DFT results

Compound & Theory & Initial-state Si-P bond length for the ligand that is lost [angstrom] & Total Wiberg-Mayer bond index to the leaving ligand & Relaxed bond force constant k$_{relaxed}$ for the bond that dissociates [N/m] & Atoms-in-molecules (AIM) charge on the leaving ligand in the reactant [e] & Vertical electronic dissociation energy (unrelaxed fragments) [kJ mol⁻¹] \\
\hline
gas-phase reaction SiCl4(PMe3) → SiCl4 + PMe3 & PBE0-D3(BJ) & 2.394 & 0.59 & 93 & 0.15 & 173 \\
gas-phase reaction SiH2(PMe3) → SiH2 + PMe3 & PBE0-D3(BJ) & 2.269 & 0.91 & 151 & 0.02 & 207 \\